DFT results

Co₂ScSi₂ (I4/mmm) by GGA-PBEsol (remark: not checked against measurements) -> aa component of the squared intraband plasma frequency, (ħω_p,aa)² 11.5 eV², ħ²ω_p² (Drude, E ∥ c) 24.3 eV²
4H-SiC, H at an interstitial site, spin magnetic moments of 0 and 1 μB in charge states +1 and 0, respectively by DD-r2SCAN (remark: one charge is never the lowest (negative U); one vibration describes it poorly; such barriers missed their lab check, and real ones can be far lower) -> Eb,p (classical, CC diagram, q = 0 before capture) 0.03 eV
D019 SnMg₃, r2SCAN-relaxed structure by LAK -> average carrier speed at the Fermi level 9.41 ×10⁵ m/s
clean Si₀.₅Ge₀.₅(001)-(2×1) strained to Si (−2.0%), reaction BH3(g) → BH2* + H* (dissociative adsorption) at the two atoms of one dimer (bare Ge and bare Ge), periodic surface cell, 2.36 nm² by r2SCAN+rVV10 (remark: not checked against measurements; one random arrangement of the alloy) -> precursor-state adsorption energy before reaction (negative = bound) -1.46 eV, E_rxn (product vs. separated reactants) -1.43 eV
a-InGaZnO₄ (cooling rate 270 K/ps), O atom (bonded to 2 In and 2 Zn; 3.61 Å from the defect) at an O vacancy holding one H (charge +1; as H on metal; the missing O was bonded to 1 In and 2 Zn; nearest metals Zn at 1.8 Å, In at 2.2 Å, Zn at 2.3 Å, In at 2.8 Å and Ga at 3.1 Å) by LAK on r2SCAN geometries (remark: such values missed their lab check; a learned potential made the glass; includes a lasting rearrangement of the glass; the sign means little, as η is near 1) -> C_Q (e²qQ/h) of ¹⁷O 4.00 MHz
gaseous MoCp(CO)3⁻, anion of: tricarbonyl(cyclopentadienyl)molybdenum by ωB97M-V//ωB97X-D3(BJ) -> multiplicity of the electronic ground state 1
the gas-phase ion-pair formation e⁻ + MoCl4I → MoCl3I⁺ + Cl⁻ + e⁻ by B2GP-PLYP-D3(BJ)//ωB97X-D3(BJ) (remark: not checked against measurements) -> Eth (thermochemical, 0 K) 6.81 eV
bare Ru(0001) surface, reaction Hf(NMe2)4 → C8H23HfN4* + H* (by C-H scission; Hf(NMe2)4 = tetrakis(dimethylamido)hafnium) at a full inhibitor layer of methanesulfonic acid (bound by MeSO3H → CH3SO3* + ½ H2; 5.7 per nm²), less one molecule per cell,, simulation cell cross-section 1.57 nm² by rev-vdW-DF2//r2SCAN+rVV10 (remark: not checked against measurements; a product has no bond to the surface, and might desorb; the inhibitors move aside, over an unknown barrier) -> reaction energy to the adsorbed products, relative to the separated reactants -1.23 eV
theta-Al₂O₃ (C2/m), complex formed by H at an interstitial site and H at an interstitial site, charge-state-specific ground-state geometry by DD-r2SCAN (remark: the pair may not be bound; not checked against measurements) -> lowest principal value of the elastic dipole tensor for q = -2, EF = E_VBM (positive = expansive) 4.9 eV, intermediate principal double-force moment of the defect (elastic dipole, positive = expansive), charge -2, Fermi level at the top of the valence band 11.3 eV, P_max(q = -2, EF = E_VBM), largest eigenvalue of the elastic dipole tensor (positive = expansion) 27.5 eV
pristine Ir(111), Al atom (in C3H9AlN; bonded to N, and to 3 Ir of the surface) of reacted AlH3(NMe3) (split into C3H9AlN (on Ir) and 3 × H (on Ir)), adsorbate coverage of 0.98 per nm² by PBEsol ΔSCF on r2SCAN+rVV10 geometries (remark: its lab check passed, but had no case like this; its calibration, in a metal, may not carry over; other products may be lower) -> Al 2p3/2 binding energy (referenced to the Fermi level, calibrated to one measured line) 73.52 eV
α-quartz SiO₂, complex formed by substitutional Al on the Si site and substitutional Al on the Si site, charge -1, spin 1/2, about C1 symmetry, nucleus: Al with 4 O at 1.70 to 1.82 Å, part of the defect, 1.82 Å from the atom with the most spin by r2SCAN on HSE06 geometries (remark: the isotropic part lacks core polarization) -> isotropic ²⁷Al HFCC -26.0 MHz, b(²⁷Al) = (A∥ − A_iso)/2 0.95 MHz
reaction Pt(CH3)3(Cp)* → Pt(CH3)3* + (Cp)* on Si-terminated PtSi(011) (axes b < a < c) by harmonic transition-state theory on r2SCAN+rVV10//rev-vdW-DF2 (remark: the same calculation in rev-vdW-DF2 missed its lab check on barriers; the path may rise further; only an estimate, as no saddle converged) -> decadic logarithm of the forward rate coefficient in s⁻¹ at 200 °C 6.0, decadic logarithm of the forward rate coefficient in s⁻¹ at 300 °C 7.3, decadic logarithm of the forward rate coefficient in s⁻¹ at 400 °C 8.2, log10 of the reverse rate coefficient in s⁻¹ per surface site at 300 °C, for unit coverages of the reacting species -12.4, log10 of the reactive sticking probability at 300 °C -1.7
gas-phase dissociation Si(CH2tBu)(OMe)3 → Si(CH2tBu)(OMe)2 + OCH3 by PBE0-D3(BJ)//ωB97X-D3(BJ) (remark: not checked against measurements) -> energy required to break the bond at T = 0 K 4.93 eV
W (Im3̄m), relaxed (112)[1̄1̄1] shear, constant hydrostatic P = 4 GPa, stress and strain measured from the pressurized state by GGA-PBEsol (remark: not checked against measurements) -> ideal shear strength (ISS) taken as the first peak in true stress 18.9 GPa, γ_eng at τ_peak 17.5 %
Al(CH₃CH(CH₂)CH₃)Cl* → AlCl* + CH₃CH(CH₂)CH₃* on the Al/Ir-terminated IrAl(110) surface by r2SCAN+rVV10//rev-vdW-DF2 (remark: this method puts whole depositions too far uphill) -> energy change of the surface reaction, each species adsorbed on its own -0.34 eV
TiN(111), with a full layer of O in the places of the next N, and H on one O in three, carrying the product of O-H* + MoCl5 → O-MoCl4* + HCl, reaction MoCl4* + H2 → MoHCl3* + HCl, simulation cell cross-section 0.93 nm² by rev-vdW-DF2//r2SCAN+rVV10 (remark: not checked against measurements; a higher saddle may lie on the way; an unconfirmed saddle; the precursor's own reaction is doubtful) -> ΔE‡ relative to the separated reactants 0.96 eV
wurtzite AlN, substitutional Gd on the Al site by r2SCAN meta-GGA -> nearest-neighbour distance dNN of Gd (neighbour: N), charge +1 2.16 Å, Gd off-site displacement, q = +1 0.16 Å
polar orthorhombic (Pca21) Hf₀.₅Zr₀.₅O₂ with Ti on 25% of the cation sites, zero external stress, single Hf₁₂Zr₁₂Ti₈O₆₄ SQS cell, concerted ferroelectric switching via tetragonal geometry by GGA-PBEsol (remark: not checked against measurements; the tetragonal structure is no minimum here, so the path may pass by others) -> barrier height for polarization switching 40.0 meV per formula unit, energy difference between the reversed and initial states at fixed dopant positions -7.9 meV per formula unit, half the switched polarization along c 48.7 μC/cm2
the gas-phase dissociation Co(SiH3)(CO)3⁺ → Co(CO)3 + SiH3⁺ by ωB97M-V//ωB97X-D3(BJ) (remark: not checked against measurements; the double hybrid and the other functionals disagree) -> reaction energy for dissociation at 0 K 2.83 eV
reaction CN* → C* + N* on Si-terminated tetragonal WSi2(112) by harmonic transition-state theory on optB88-vdW//rev-vdW-DF2 (remark: the same calculation in rev-vdW-DF2 missed its lab check on barriers; the surface itself rearranges; a much lower path may exist) -> log10 of the reverse rate coefficient in s⁻¹ per surface site at 300 °C, for unit coverages of the reacting species -7.4
amorphous-phase In₂O₃, In atom (neighbours O at 2.05, 2.13, 2.13, 2.28 and 2.28 Å; nearest metal In at 3.21 Å; 5.41 Å from the defect) at an O vacancy (charge +1; the missing O was bonded to 3 In; nearest metals In at 1.9 Å, In at 2.0 Å, In at 2.9 Å, In at 3.6 Å and In at 3.7 Å) by r2SCAN meta-GGA (remark: a learned potential made the glass; it may ionize in a larger cell; this form is never the stable one in HSE06) -> s contribution to the local spin moment in the PAW sphere 0.003 electrons, p component of the local spin magnetization in the PAW sphere 0.001 electrons, local d spin magnetization in the PAW sphere 0.000 electrons
gaseous AlMe2Et, name: ethyldimethylaluminium by r2SCAN-D4//ωB97X-D3(BJ) (remark: this method's mean absolute error is over its lab check's limit) -> vertical IE 8.83 eV
polar orthorhombic ZrO₂, substitutional Rh on the Zr site by r2SCAN meta-GGA (remark: the spin is unsure) -> number of singly occupied orbitals in the -3 charge state 0.0, Rh site-projected magnetic moment inside the PAW augmentation sphere, defect charge +3 0.70 μB, Rh site-projected magnetic moment inside the PAW augmentation sphere, defect charge +2 1.38 μB, Rh site-projected magnetic moment inside the PAW augmentation sphere, defect charge +1 1.10 μB, Rh site-projected magnetic moment inside the PAW augmentation sphere, defect charge 0 0.67 μB, Rh site-projected magnetic moment inside the PAW augmentation sphere, defect charge -2 0.84 μB
gas-phase dissociative ionization e⁻ + BH3(py) → BH3⁺ + pyridine + 2 e⁻, py: pyridine by B2GP-PLYP-D3(BJ)//ωB97X-D3(BJ) (remark: not checked against measurements) -> Eth (thermochemical, 0 K) 13.16 eV